Computed values

* Y4Sb3O [P4/nmm]: PBEsol density 6.12 g/cm³, energy above competing phases 12 meV/atom, states at Fermi level 0.22 per eV per atom